formula	space group	case	method	remark	surface energy [J/m²]
CaCuBi(1 1 0) slab	F-43m, No. 216	7.0 Å film	r²SCAN	doubtful: it includes the strain energy of another functional's geometry	0.76
PbCdSe2	P63mc	(10-10) surface, 11.0 Å film	rSCAN	doubtful: it includes the strain energy of another functional's geometry	0.19
TaMo<sub>2</sub>(1 1 0) slab	P4/mmm, No. 123	9.0 Å film	HSE	doubtful: it includes the strain energy of another functional's geometry	3.14
Al<sub>2</sub>BiSbO<sub>8</sub>(0 1 0) slab	Cmmm, No. 65	9.8 Å film	GGA-PBEsol	-	0.80
ZrAu(0 0 1) slab	P4/nmm, No. 129	12.6 Å film	GGA-PBEsol	-	2.28
LaGaSe<sub>2</sub>(0 1 0) slab	Pmc2<sub>1</sub>, No. 26	11.6 Å film	MS0	doubtful: it includes the strain energy of another functional's geometry	0.74
PdNiZnIn(1 1 0) slab	F-43m, No. 216	10.9 Å film	GAM	-	1.10
TiNbCN	C2/m	(110) surface, 7.8 Å film	GGA-PBEsol	-	2.51